Computed values

r²SCAN+rVV10 run on AuSbSe3 (C2/m) finished: electron effective mass m* = 0.66 m_e
r2SCAN run on Ag2RbPSeS3 (Cm, no. 8) finished: electron effective mass me* at 17° from the (001) normal = 0.22 m_e, electron m* (∥ b) = 0.23 m_e, electron effective mass me* at 17° from a = 0.32 m_e
r²SCAN+U run on Ca2MnGaO5 (calcium manganese gallium oxide) (Pnma, no. 62) finished: local magnetic moment on Mn = 3.37 Bohr magnetons
r2SCAN run on RhPt2Ge3 (rhodium platinum germanide) (R-3c, no. 167) finished: reflectance at 450 nm = 55 %, reflectance at 550 nm = 54 %, reflectance at 633 nm = 58 %, reflectance at 650 nm = 57 %
r2SCAN run on Sc2IrGa2 (P4/mbm) finished: Im ε_inter at ħω = 0.5 eV = 44, Im ε_inter at ħω = 0.75 eV = 34, Im ε_inter at ħω = 1 eV = 25, Im ε_inter at ħω = 1.25 eV = 18, Im ε_inter at ħω = 1.5 eV = 16, Im ε_inter at ħω = 2 eV = 13
r2SCAN run on CaMg4Pd15 (P4/mmm) finished: (ρλ)_max (worst transport axis) = 13.3 ×10⁻¹⁶ Ω m²
r²SCAN+rVV10 shifted to the HSE06 gap run on InGeSe (R-3m, no. 166) finished: n(E ⊥ c) at 589 nm = 3.36, index of refraction along c at a wavelength of 589 nm = 3.50
r2SCAN run on Mg8InAl2 intermetallic (Imm2, no. 44) finished: average QTAIM atomic volume of Mg = 9.4 Å3, average QTAIM atomic volume of In = 54.6 Å3, average QTAIM atomic volume of Al = 54.5 Å3
r²SCAN+U run on Tl2SnVF6 (thallium tin vanadium fluoride) (Pmmn, no. 59) finished: V/N = 18 Å³ per atom
r2SCAN run on ScPd8In2 intermetallic (C2/m, no. 12) finished: mean Bader charge on scandium atoms = 1.68 e, mean Bader charge on palladium atoms = -0.40 e, mean Bader charge on indium atoms = 0.74 e
r²SCAN+rVV10 run on C7H4OCl2 (P21, no. 4) finished: Cl 3p orbital occupancy per atom = 5.0, occupied Cl 3p band center relative to the valence band maximum = -3.03 eV
r²SCAN+rVV10 run on Cs2ZnSe2 (cesium zinc selenide) (Ibam, no. 72) finished: ΔE_hull = 0.0 meV/atom, cohesion energy = 2.99 eV atom⁻¹, ρ = 4.65 g/cc